First-principles data

With DFT (PBE), we obtain for Ni6MnO8 (space group R-3m, rhombohedral) ((0001) plane strained biaxially by +1%) (remark: doubtful) a maximum local spin moment of 2.759 Bohr magnetons and an E(ε) − E(0) of 1.363 meV/atom. With DFT (PBEsol), we obtain for LaGaO3 (space group Imma, orthorhombic) ((010) plane strained biaxially by -1.6%) a maximum distance from Ga to its first-shell neighbors of 2.007 angstrom and a strain component in the direction normal to (010) of 1.572 %. Calculations on rock-salt LuS (space group Fm-3m, cubic) with revPBE (remark: without LO-TO splitting) yield a highest optical phonon frequency at Γ of 265 cm-1. With DFT (PBEsol), we obtain for Ga7As3PSb3 (space group P1, triclinic) (remark: doubtful: the gap is so narrow that the bands may be crossed or inverted) a calculated direct gap Eg,dir of 0.046 eV. With mBJ, we obtain for Sr3HfZr2O9 (space group P4/mmm, tetragonal) a me* of 0.63 m_e. With vdW-DF, we obtain for Ru2Ni (space group P4/nmm, tetragonal) ((100) plane strained biaxially by +1%) a DOS within ~0.2 eV of EF of 1.315 states/eV per atom. With GFN1-xTB (tight binding), we obtain for Bi5SbSe4Te5 (space group Cm, monoclinic) ((001) plane strained biaxially by -2.4%) an E(ε) − E(0) of 6.610 meV/atom and an average in-plane stress (tensile positive) of -1.608 GPa. With rigid-ion Morse (force field), we obtain for ScZnAlO4 (space group R3m, rhombohedral) ((0001) plane strained biaxially by +0.75%) a volume of 10.7 Å^3/atom. With DFT (PBE), we obtain for ordered MgSe0.4Te0.6 (space group Cm, monoclinic) a formation energy per atom of -1.01 eV per atom. With DFT (PBEsol), we obtain for ordered Sn0.25Ge0.75S0.25Se0.75 (space group Pmm2, orthorhombic) an a-axis lattice constant of 3.931 angstrom, a lattice parameter b of 5.636 angstrom, a cell length c of 8.063 angstrom, a volumetric mass density of 5.630 g/cc, a mean distance to the closest neighbouring atom of 2.671 angstrom and a shortest Se–X distance (X in the first shell) of 2.635 angstrom. Calculations on ordered WNbSe3.5Te0.5 (space group Pm, monoclinic) with DFT-LDA yield a DOS within ~0.4 eV of EF of 0.465 states/eV per atom. With DFT (PBEsol), we obtain for alpha-cristobalite SiO2 a structural energy difference relative to the Pna21 form of 1.33 meV/atom. With HSE06 hybrid DFT, we obtain for a two-dimensional structure of WSSe (remark: doubtful) a valence band maximum below the vacuum level of 5.60 eV. With DFT-LDA, we obtain for CoNi2Si6 (space group Immm, orthorhombic) a DOS within ~0.2 eV of EF of 0.141 states/eV per atom. With SevenNet-l3i5 (machine-learned potential), we obtain for antifluorite Na2Se (space group Fm-3m) (remark: without LO-TO splitting) a highest optical phonon frequency at Γ of 165 cm-1. Calculations on In5N2As3 (space group R3m, rhombohedral) with r2SCAN+D3(BJ)-ATM yield a DOS within ~0.2 eV of EF of 0.124 states/eV per atom.